Simulation summary

crystal & space group & theory & volume [Å³/atom] \\
\hline
IrZn7 & Fm-3m, cubic & SevenNet-l3i5 (machine-learned potential) & 14.6 \\
Li2InScSSe3 & P1, triclinic & PET-OMat-S (machine-learned potential) & 26.0 \\